DFT results

WTiO<sub>4</sub> (100) surface (I-4m2), thickness t = 7.8 Å; r²SCAN (remark: doubtful: it includes the strain energy of another functional's geometry); surface energy σ: 1.01 J/m²
ordered Ga<sub>0.2</sub>Al<sub>0.8</sub>Sb (11-20) surface (R3m), thickness t = 6.6 Å; GGA-PBE; surface energy σ: 0.55 J/m²
InGaZnO4 (R3m), (11-20) surface, 8.3 Å film; GGA-PBE (remark: doubtful: it includes the strain energy of another functional's geometry); surface energy σ: 0.95 J/m²
InGaAlN<sub>3</sub> (010) surface (Cm), thickness t = 4.9 Å; GGA-PBE (remark: doubtful: it includes the strain energy of another functional's geometry); surface energy σ: 1.74 J/m²
Au<sub>3</sub>Cd (111) surface (Pm-3m), thickness t = 9.7 Å; MS2 (remark: doubtful: it includes the strain energy of another functional's geometry); surface energy σ: 1.01 J/m²
ZnSiN<sub>2</sub> (11-20) surface (P3m1), thickness t = 7.6 Å; GGA-PBEsol; surface energy σ: 1.21 J/m²
ordered Ga<sub>0.75</sub>Al<sub>0.25</sub>As (11-20) surface (R3m), thickness t = 6.0 Å; DFT-LDA (remark: doubtful: it includes the strain energy of another functional's geometry); surface energy σ: 0.88 J/m²
orthorhombic SnS (010) surface (Pnma), thickness t = 6.0 Å; GGA-PBE; surface energy σ: 0.39 J/m²